Simulation summary

Q: What does rev-vdW-DF2 give for an ordered monolayer of the sulfonic acid C12H26O3S (R-SO3H → RSO3* + H*, R = dodecyl, H* on a surface anion) on adsorbate-free monoclinic HfO2(-111) surface (remark: not checked against measurements; a small difference, which magnifies errors)?
A: The differential reaction energy per molecule from 2.29 to 4.58 molecules/nm² (negative = favorable) is -2.3 eV.

Task: estimate the r2SCAN+rVV10 on rescaled rev-vdW-DF2 geometries result for atomic carbon incorporated interstitially just below the (110)-oriented Rh surface (1.6 C/nm², most stable site at depth ≤ 2.15 Å) (remark: the same calculation in rev-vdW-DF2 missed its lab check on pure metals).
Answer: absorption energy E_abs (C from gaseous CH4 minus 2 H2, negative values exothermic) 1.89 eV and E − E(C on surface) 0.67 eV

Q: What does r2SCAN+rVV10 give for the band of the O-H stretch of weakly hydrogen-bonded OH bonded to Si (the lower in wavenumber of 2 such; one mode per cell) at the reacting site before the step O-HfCl3* + NH3 → O-HfCl2(NH2)* + HCl (earlier: HfCl4 binds at O-H and loses Cl as HCl) on α-cristobalite SiO2(101) with a single-silanol density of 4.9 nm⁻² (1.6 nm² per periodic cell)?
A: The average length of the bonds undergoing the stretching vibration is 0.969 Å, the Cartesian force constant of the bonded pair projected onto the bond axis is 45.3 eV/Å² and the H···Cl hydrogen bond distance is 2.26 Å.

Task: estimate the r2SCAN on HSE06 geometries result for an interstitial N atom in Ga1 In1 O4 Zn1 in P2/m, #10 (Ga and Zn ordered in rows, charge +1, spin 1, about Cs symmetry, nucleus: Ga with 5 O at 1.87 to 2.11 Å, 2.59 Å from the atom with the most spin) (remark: this charge is never the stable one).
Answer: C_Q(⁶⁹Ga) 12.5 MHz and spin density integrated over the atom's Voronoi cell 0.008 electrons

Q: What does ωB97M-V//ωB97X-D3(BJ) give for gaseous AsO2I (name: iododioxoarsenic) (remark: not checked against measurements; probably a little low, as the bonds to iodine come out too short)?
A: The vertical EA is 1.72 eV and the anion vertical detachment energy is 3.97 eV.

Q: What does r2SCAN ΔSCF on r2SCAN+rVV10 geometries give for a C atom (in C5HF6O2; bonded to 3 F and C; one of 2 alike) of reacted hexafluoroacetylacetone (enol) (split into C5HF6O2 (on Zr) and H (on O)) on clean monoclinic ZrO2(-111) slab (at a coverage of 0.75/nm²) (remark: not checked against measurements; other products may be lower)?
A: The C 1s core-level shift with respect to the C atom of gaseous hexafluoroacetylacetone that is bonded to 3 F and C and lies 1.34, 1.34, 1.34 and 1.52 Å from its heavy neighbours is -1.38 eV, the initial-state part of the C 1s shift (relative to C bonded to 3 F and C in gaseous Hhfac, 1.34, 1.34, 1.34 and 1.52 Å from its heavy neighbours) is -0.16 eV and the final-state (screening) part of the C 1s shift (relative to C bonded to 3 F and C in gaseous Hhfac, 1.34, 1.34, 1.34 and 1.52 Å from its heavy neighbours) is -1.22 eV.

Q: What does r2SCAN+rVV10 give for SiHMe3 adsorbed on Mo(110), with half a layer of O in threefold hollows (2×1) (coverage 0.89 per nm², reacted: split into SiC3H9 (on O) and H (on Mo), 1 Si-H bond opened) (remark: not checked against measurements; other products may be lower)?
A: The adsorption energy with surface reaction, referenced to the gas-phase molecule (exothermic negative) is -1.88 eV.

Q: What does LDA give for perovskite CaTiO3 with 1 Al for Ti and 1 Ta for Ti in 8 formula units (lowest arrangement found, stress-free, space group P-1, pseudocubic axes a ≤ b ≤ c, single domain at 0 K and fixed strain) (remark: the same calculation in r2SCAN+rVV10 missed its lab check; functionals disagree over twofold along one direction; r2SCAN+rVV10 overestimates undoped CaTiO3's permittivity)?
A: The static relative permittivity ε_r (lowest principal value) is 89.2, the middle principal value of the diagonalised static permittivity tensor is 114 and the highest principal value of the static permittivity tensor is 127.

Task: estimate the r2SCAN + dilute-defect thermodynamics with r2SCAN vibrations result for an Al-on-Ni antisite defect in Al3 Ni1 in Pnma, #62 (remark: not checked against measurements).
Answer: log₁₀ of the thermal-equilibrium defect concentration per lattice site at 400 °C at exact stoichiometry -11.7, log10 of the equilibrium defect concentration per lattice site at 400 °C with 0.2 at.% excess Al -4.8 and log10 of the equilibrium defect concentration per lattice site at 400 °C with 0.2 at.% excess Ni -16.8

Q: What does LDA give for rutile TiO2 with 1 Al_Ti and 1 H_i per 8-f.u. cell (most stable candidate in the search, +2% biaxially strained (001) layer with P1 symmetry) (remark: not checked against measurements)?
A: The energy cost of straining the stress-free cell is 25.5 meV per formula unit and the mean in-plane stress σ_∥ (tension positive) is 6.4 GPa.

Q: What does rev-vdW-DF2//r2SCAN+rVV10 give for Ru(0001) slab, initially bare, with N surface coverage of 15.9 atoms per square nanometre (0.76 nm² slab cell) (remark: a rebuilt layer, which a real surface needn't reach; r2SCAN+rVV10 missed its lab check on level shifts)?
A: The surface work function is 5.77 eV and the shift in work function (ΔΦ) caused by the surface modification is 0.54 eV.

Task: estimate the RPBE//r2SCAN+rVV10 result for the reaction BH3(g) → BH2* + H* (dissociative adsorption; BH2 goes to the Ge atom and H to the Si atom) at the two atoms of one dimer (bare Si and bare Ge) on H-terminated Si(001)-(2×1) except at the reaction site (in-plane supercell area 2.36 nm²) (remark: not checked against measurements; other bonds change too).
Answer: E(product) − E(separated reactants) -1.60 eV

Q: What does r2SCAN-D4//ωB97X-D3(BJ) give for gaseous ReOBr (name: bromooxorhenium) (remark: not checked against measurements)?
A: The vertical IE is 8.68 eV, the adiabatic IE is 8.66 eV, the vertical EA is 1.71 eV and the electron affinity (adiabatic) is 1.97 eV.

Q: What does RPBE//r2SCAN+rVV10 give for the reaction InCl3(g) → InCl2* + Cl* (dissociative adsorption) at two bonded surface atoms (bare Si and bare Si) on otherwise H-terminated Si(110) (in-plane supercell area 1.25 nm²) (remark: not checked against measurements)?
A: The E(product) − E(separated reactants) is -2.02 eV.

Task: estimate the LAK result for D022 Al3V in I4/mmm, #139 (r2SCAN lattice parameters and atomic positions).
Answer: areal ballistic conductance for transport normal to the (001) plane 0.0979 ×10¹⁵ S/m², areal ballistic conductance for transport normal to the (100) plane 0.0686 ×10¹⁵ S/m², areal ballistic conductance for transport normal to the (110) plane 0.0650 ×10¹⁵ S/m², areal ballistic conductance for transport normal to the (101) plane 0.0764 ×10¹⁵ S/m² and areal ballistic conductance for transport normal to the (111) plane 0.0709 ×10¹⁵ S/m²

Q: What does r2SCAN on r2SCAN+rVV10 geometries give for an O atom (in OH; bonded to H, and to Si of the surface) of reacted acetic acid (split into C2H3O (on Ni and Si) and OH (on Si)) on bare, unpassivated NiSi(010) (space group No. 62, Pnma setting, b shortest) (at a coverage of 0.89/nm²) (remark: the thin slab distorts; the surface is metastable, as it has a lower form; other products may be lower)?
A: The initial-state Bader charge of O (no core hole) is -1.47 e, the Bader charge of O with the core hole (hole charge included) is -0.97 e and the Bader electrons gained by the adsorbate upon core-hole creation (overestimates the charge transfer) is 0.37.

Q: What does HSE06 ΔSCF on r2SCAN geometries give for an In atom (neighbours O at 2.12, 2.13, 2.15, 2.22 and 2.46 Å; nearest metal Zn at 2.98 Å) in a-InGaZnO (In:Ga:Zn = 1:1:4) (quenched structure 1, no defects) (remark: not checked against measurements; a learned potential made the glass)?
A: The In 3d core-level binding energy shift relative to the In average in the defect-free film is 0.36 eV.

Task: estimate the RPBE//rev-vdW-DF2 result for c-CH(O)CHCHCHCH/Ir(211) (remark: the same calculation in rev-vdW-DF2 missed its lab check).
Answer: ΔE_form with H2O, CH4 and H2 gases as the energy reference 5.90 eV

Q: What does r2SCAN with semicore states give for an O atom (bonded to 3 Ga at 1.84 to 2.07 Å) in a-In-Ga-O (cation ratio In:Ga = 1:1) (quenched structure 1, no defects) (remark: such values missed their lab check; a learned potential made the glass)?
A: The ¹⁷O QCC (C_Q) is 4.65 MHz.

Q: What does r²SCAN give for an O atom (of a hydroxyl; neighbours Ga at 2.05 Å (which has 6 O), In at 2.26 Å (5 O), In at 2.54 Å (5 O); H at 0.984 Å; 0.98 Å from the defect) at interstitial H (charge +1; as a hydroxyl; nearest metals Ga at 2.4 Å, In at 2.6 Å, Zn at 2.6 Å, Ga at 2.8 Å and In at 3.1 Å) in a-InGaZnO (In:Ga:Zn = 3:2:1) (remark: not checked against measurements; a learned potential made the glass; without the cell's charged background, about 0.2 eV higher per unit of positive charge; with the core hole its sign may differ)?
A: The initial-state O 1s core-level binding energy shift relative to the O average in the defect-free film is 0.61 eV and the initial-state contribution to the O 1s binding energy shift, referenced to the same atom with no defect present is 0.99 eV.

Q: What does rev-vdW-DF2 give for CH3NHCCH2* on Co(0001)?
A: The net adsorbate charge (Bader partitioning of the electron density) is -0.42 e, the change in work function due to adsorption of one adsorbate per 0.85 nm² is -1.17 eV and the ω_max of the adsorbate (harmonic) is 3365 cm^-1.

Q: What does r²SCAN give for 1/6[11-2](111) slip in C in Fd-3m, #227 (glide set, ε_zz = +3% with z normal to the slip plane, energies as enthalpies at the resulting constant σ_zz)?
A: The length of the slip vector, b is 1.453 Å.

Q: What does rev-vdW-DF2 give for Al(CH3CH(CH2)CH3)2(acac)* dissociation into Al(CH3CH(CH2)CH3)2* and acac* on Al/Rh-terminated RhAl(110) (acac: acetylacetonate) (remark: the barrier may be too low, as DFT didn't follow the whole path; DFT didn't follow the whole path)?
A: The breaking Al-O bond distance at the TS is 3.75 Å, the magnitude of the imaginary frequency at the transition state in the rigid-slab approximation is 17 cm^-1, the net Bader charge of the adsorbate at the transition state is -0.42 e and the ΔE_ZPE‡ for the forward reaction is -0.02 eV.

Q: What does GGA-PBEsol give for Pd3S in Cmcm (r2SCAN structure, axes b < c < a)?
A: The v_F (Fermi-surface average) is 4.44 ×10⁵ m/s.